Simulation summary

crystal; system; functional; remark; result
C6H5NH2 adsorbed on bare Ni(111); coverage 1.20 per nm², intact; r2SCAN+rVV10; -; "Bader net charge on the adsorbed molecule or its fragments -0.36 e; ΔΦ_ads -1.72 eV; adsorbate spin magnetic moment from Hirshfeld partitioning (absolute value) 0.15 μ_B"
hexafluorobutadiene adsorbed on amorphous Al2O3 with 7.2 F per nm²; coverage 0.90 per nm², intact; r2SCAN+rVV10; "one small patch, and a learned potential made the glass; the surface is metastable, as it has a lower form"; "Bader net charge on the adsorbed molecule or its fragments -0.01 e; vacuum level shift upon adsorption -0.63 eV"
Si3H8 on Br-covered, Si-terminated TiSi2(111) (C54 phase, Br coverage 8.8 nm⁻²); 1.36 nm² cell; rev-vdW-DF2; "the surface itself rearranges; the layer rearranges into a lower form than its reference; it may split as it lands; the search may have missed a lower arrangement of the layer; may include a further rebuilding of the surface; the layer is metastable"; "net adsorbate charge (Bader partitioning of the electron density) 0.00 e; work-function difference between the surface with and without the adsorbate 0.01 eV; highest adsorbate normal-mode frequency (harmonic approximation) 2161 1/cm"
CHCHCHCO(ads) on Cu(111); -; rev-vdW-DF2; -; "net adsorbate charge (Bader partitioning of the electron density) -0.96 e; adsorption-induced work function shift Δφ for a surface area of 0.9 nm² per adsorbate -0.28 eV; highest adsorbate normal-mode frequency (harmonic approximation) 3033 1/cm"
SiF adsorbed on Mo(110) precovered with 14.3 Si per nm²; 1.12 nm² cell; rev-vdW-DF2; -; "net adsorbate charge (Bader partitioning of the electron density) 0.05 e; work-function difference between the surface with and without the adsorbate 0.04 eV; highest adsorbate normal-mode frequency (harmonic approximation) 843 1/cm"
CNH2/Ti5Si3(0001) with mixed Si/Ti termination; -; rev-vdW-DF2; the program warned about an electronic state; "net adsorbate charge (Bader partitioning of the electron density) -1.07 e; adsorption-induced work function shift Δφ for a surface area of 1.44 nm² per adsorbate -0.39 eV; highest adsorbate normal-mode frequency (harmonic approximation) 3416 1/cm"
MoF6/β-Ga2O3(010) (clean surface); coverage 0.73 per nm², intact; r2SCAN+rVV10; "partly dissociated, with a bond stretched by over 18%; the surface is metastable, as it has a lower form; at best metastable, as a reacted form is lower in r2SCAN+rVV10; a bond of the surface opens"; "Bader net charge on the adsorbed molecule or its fragments -0.64 e; vacuum level shift upon adsorption 0.70 eV"
SiH3SiH2 adsorbed on Si-precovered Ru(0001) with 11.8 Si atoms per nm²; 1.02 nm² cell; rev-vdW-DF2; "the surface itself rearranges; the layer rearranges into a lower form than its reference"; "net adsorbate charge (Bader partitioning of the electron density) 0.14 e; work-function difference between the surface with and without the adsorbate -0.21 eV; highest adsorbate normal-mode frequency (harmonic approximation) 2160 1/cm"
WCl6 on hydroxylated monoclinic HfO2(-111) with 2.3 terminal and 2.3 bridging OH per nm²; coverage 0.76 per nm², intact; r2SCAN+rVV10; "at best metastable, as a reacted form is lower in r2SCAN+rVV10; a bond of the surface opens"; "Bader net charge on the adsorbed molecule or its fragments -0.37 e; vacuum level shift upon adsorption 0.49 eV"
cyclic C(O)CCHCH2CCHCHCH2 adsorbed on the Rh(211) surface; -; rev-vdW-DF2; -; "net adsorbate charge (Bader partitioning of the electron density) -0.76 e; adsorption-induced work function shift Δφ for a surface area of 1.07 nm² per adsorbate -0.92 eV; highest adsorbate normal-mode frequency (harmonic approximation) 3067 1/cm"
trimethylsilyldimethylamine adsorbed on unpassivated tungsten (110); coverage 0.88 per nm², intact; r2SCAN+rVV10; -; "Bader net charge on the adsorbed molecule or its fragments -0.08 e; ΔΦ_ads -1.49 eV"
atomic Cl adsorbed on a free monolayer of h-BN; coverage 0.74 per nm²; r2SCAN+rVV10; -; "Bader net charge on the adsorbed molecule or its fragments -0.30 e; vacuum level shift upon adsorption 0.57 eV; adsorbate spin magnetic moment from Hirshfeld partitioning (absolute value) 0.63 μ_B"
AlF3 adsorbed on α-cristobalite SiO2(101) with 4.9 single silanols per nm²; coverage 0.61 per nm², intact; r2SCAN+rVV10; -; "Bader net charge on the adsorbed molecule or its fragments -0.01 e; vacuum level shift upon adsorption 0.51 eV"
SF4 adsorbed on bare NiAl(110); coverage 1.08 per nm², intact; r2SCAN+rVV10; at best metastable, as a reacted form is lower in r2SCAN+rVV10; "Bader net charge on the adsorbed molecule or its fragments -0.12 e; ΔΦ_ads 0.19 eV"
SiH2I–MoSi2(110) adsorption system (tetragonal substrate, molybdenum/silicon surface termination); -; rev-vdW-DF2; some starts fell apart, so it may be short-lived; "net adsorbate charge (Bader partitioning of the electron density) -0.31 e; adsorption-induced work function shift Δφ for a surface area of 1.25 nm² per adsorbate 0.26 eV; highest adsorbate normal-mode frequency (harmonic approximation) 2077 1/cm"
cyclo[CCH2CH2CHCHCH2CH2CH] adsorbed on Al-terminated θ-CuAl2(001); -; rev-vdW-DF2; -; "net adsorbate charge (Bader partitioning of the electron density) -2.02 e; adsorption-induced work function shift Δφ for a surface area of 1.46 nm² per adsorbate -0.19 eV; highest adsorbate normal-mode frequency (harmonic approximation) 3023 1/cm"
SF6 on the fully Si–CH3 terminated Si(111) surface; coverage 0.87 per nm², intact; r2SCAN+rVV10; -; "Bader net charge on the adsorbed molecule or its fragments -0.02 e; vacuum level shift upon adsorption -0.02 eV"
Ta(HN(CH3)2)N adsorbed on N-terminated ε-TaN(10-11); -; rev-vdW-DF2; -; "net adsorbate charge (Bader partitioning of the electron density) -0.36 e; adsorption-induced work function shift Δφ for a surface area of 1.12 nm² per adsorbate -0.95 eV; highest adsorbate normal-mode frequency (harmonic approximation) 3139 1/cm"
Zr(NMe2)4 adsorbed on 4H-SiC(0001), with one OH on each top Si atom; coverage 1.02 per nm², intact; r2SCAN+rVV10; "an idealized termination; at best metastable, as a reacted form is lower in r2SCAN+rVV10"; "Bader net charge on the adsorbed molecule or its fragments 0.20 e; vacuum level shift upon adsorption -0.46 eV"
TaBr5 adsorbate on Al-terminated Al3Ta(110) bearing 7.2 Br atoms nm⁻²; 1.4 nm² cell; rev-vdW-DF2; "the surface itself rearranges; may include a further rebuilding of the surface"; "net adsorbate charge (Bader partitioning of the electron density) -0.01 e; work-function difference between the surface with and without the adsorbate -0.08 eV; highest adsorbate normal-mode frequency (harmonic approximation) 273 1/cm"
HCl on hydroxylated anatase TiO2(001) with 4.7 terminal OH per nm²; coverage 0.78 per nm², intact; r2SCAN+rVV10; the real surface's reconstruction is left out; "Bader net charge on the adsorbed molecule or its fragments -0.03 e; vacuum level shift upon adsorption 0.47 eV"
Co(CO) adsorbate on Si-terminated CoSi2(111) bearing 2.7 Co atoms nm⁻²; 1.12 nm² cell; rev-vdW-DF2; -; "net adsorbate charge (Bader partitioning of the electron density) -0.34 e; work-function difference between the surface with and without the adsorbate 0.26 eV; highest adsorbate normal-mode frequency (harmonic approximation) 1982 1/cm"
TaCl5 adsorbed on the clean InP(110) surface; coverage 0.68 per nm², intact; r2SCAN+rVV10; -; "Bader net charge on the adsorbed molecule or its fragments -0.31 e; vacuum level shift upon adsorption 0.29 eV"
hexafluorobutadiene adsorbed on bare Pt(111); coverage 0.94 per nm², intact; r2SCAN+rVV10; -; "Bader net charge on the adsorbed molecule or its fragments -0.33 e; ΔΦ_ads 0.44 eV"